First-principles data

[HSE06 with spin–orbit coupling] trigonal BaSr₂Sb₂ in P-3m1: undoped Seebeck coefficient (900 K) = -347 μV/K
[r2SCAN+rVV10] rhombohedral SrLaAsTe in R3m, T = 600 K: lattice thermal conductivity (a) = 3.1 W/(m K), lattice thermal conductivity (b) = 3.1 W/(m K), lattice thermal conductivity (c) = 2.9 W/(m K)
[r2SCAN+rVV10 and r2SCAN] monoclinic NH₄BAsO₄F in Cc: strongest Raman line = 502 cm-1, strongest Raman line percent of area = 8, strongest Raman line efficiency = 31 ×10⁻⁹ per cm per sr, total Raman efficiency = 410 ×10⁻⁹ per cm per sr, mean electronic permittivity = 2.52
[r²SCAN] monoclinic Ca₂P₂Se₆ in P2₁/c: energy above hull = 0.0 meV/atom, cohesive energy = 3.67 eV/atom, density = 4.04 g/cm³
[r2SCAN+U and HSE06] rhombohedral MgMoF₆ in R-3: static dielectric constant = 5.4
[r2SCAN+U] orthorhombic Cr₂TiO₅ in Cmcm, T = 600 K: lattice thermal conductivity within one 100 nm grain (a) = 8.4 W/(m K), lattice thermal conductivity within one 100 nm grain (b) = 7.5 W/(m K), lattice thermal conductivity within one 100 nm grain (c) = 8.7 W/(m K)
[r²SCAN] Y3MgAlS7 in P63: electron Frohlich coupling = 2.31, electron polaron binding = 94 meV, electron polaron mass = 2.3 m_e, hole Frohlich coupling = 1.71, hole polaron binding = 69 meV, hole polaron mass = 1.4 m_e
[r2SCAN+U and HSE06] monoclinic TiV₂O₆ in Cm: highest polar longitudinal frequency = 934 cm-1
[r2SCAN+rVV10 and r2SCAN] trigonal Mg₂Ga₂S₅ in P-3m1: strongest infrared line = 276 cm-1, strongest infrared line's intensity = 1802 km/mol, total infrared intensity = 3491 km/mol, highest polar longitudinal frequency = 472 cm-1
[r2SCAN+rVV10] BeSiSb2 in I-42d: highest phonon frequency = 508 cm-1, mean phonon frequency = 259 cm-1, Debye temperature of the mean phonon frequency = 497 K, widest phonon gap = 159 cm-1, zero point energy = 48.2 meV/atom, isochoric specific heat at 298 K = 0.302 J/(g K)
[r²SCAN] orthorhombic Lu(SeO₃)Cl in Pnma, T = 600 K: lattice thermal conductivity within one 100 nm grain (a) = 0.62 W/(m K), lattice thermal conductivity within one 100 nm grain (b) = 1.7 W/(m K), lattice thermal conductivity within one 100 nm grain (c) = 1.1 W/(m K)
[r2SCAN+rVV10] Y2Ag2Te3Se in Cm, at 300 K: median free path (heat carriers) = 20 nm, median speed (heat carriers) = 1.6 km/s, median lifetime (heat carriers) = 11 ps